Calculations on a gallium-on-germanium substitution in Ba4GeP (space group No. 70) (1/4 substitution) with DFT (LDA) (remark: doubtful: it includes the strain energy of another functional's geometry) yield a substitution energy of 0.7 eV.
Calculations on a phosphorus-on-oxygen substitution (site 1 of 3) in Mg5ZnO6 (space group No. 155) (1/24 substitution) with DFT-PBEsol yield a substitution energy of 8.4 eV.
With r²SCAN+rVV10, we obtain for Pd substituting for Sn in α-Sn (space group Fd-3m) (1 in 32) (remark: doubtful) a substitution energy of 0.8 eV.
With DFT (LDA), we obtain for a mercury-on-zinc substitution (site 2 of 6) in CdZn6S7 (space group No. 160) (1/18 substitution) (remark: doubtful: it includes the strain energy of another functional's geometry) a substitution energy of 1.1 eV.
Calculations on a lutetium-on-platinum substitution (site 1 of 3) in PtS (space group No. 84) (1/16 substitution) with DFT-HSE06 (remark: doubtful: it includes the strain energy of another functional's geometry) yield a substitution energy of -2.1 eV.
Calculations on an oxygen-on-carbon substitution in Hf3CSb (space group No. 63) (1/6 substitution) with r²SCAN+D3(BJ)-ATM yield a substitution energy of -2.5 eV.
Calculations on a phosphorus-on-sulfur substitution (site 2 of 2) in a sheet of Sn3S5Se (1/20 substitution) with MACE-MPA-0 (machine-learned potential) yield a substitution energy of 1.6 eV.
With rVV10, we obtain for In substituting for Sn (site 1 of 3) in Sn3PtS5Te3 (space group Cm) (1 in 6) a substitution energy of -0.1 eV.
Calculations on a silver-on-magnesium substitution in MgScCo4B4 (space group No. 123) (1/4 substitution) with DFT-HSE06 yield a substitution energy of 1.4 eV.
With optB88-vdW, we obtain for a mercury-on-indium substitution in PdAu3In (space group No. 15) (1/6 substitution) (remark: doubtful: it includes the strain energy of another functional's geometry) a substitution energy of 0.2 eV.
Calculations on S substituting for O in GdBi2O4Cl (space group P4/mmm) (1 in 16) with DFT-r2SCAN (remark: doubtful: it includes the strain energy of another functional's geometry) yield a substitution energy of 4.0 eV.
With optB88-vdW, we obtain for a lutetium-on-gold substitution in TiAu2 (space group No. 139) (1/18 substitution) (remark: doubtful: it includes the strain energy of another functional's geometry) a substitution energy of 0.9 eV.
With DFT-r2SCAN, we obtain for a nickel-on-ruthenium substitution in Ta2RuCo5 (space group No. 65) (1/4 substitution) a substitution energy of -0.3 eV.
Calculations on a nickel-on-chromium substitution in WCr2 (space group No. 227) (1/16 substitution) with SevenNet-0 (machine-learned potential) yield a substitution energy of -0.2 eV.
Calculations on Ta substituting for Ti (site 2 of 2) in Ti3CrC4 (space group R-3m) (1 in 12) with PET-OMat-S (machine-learned potential) yield a substitution energy of 0.0 eV.
Calculations on a gold-on-magnesium substitution (8-fold site) in ordered Mg0.625Zn0.375 (space group No. 193) (1/20 substitution) with DFT-PBEsol yield a substitution energy of -1.0 eV.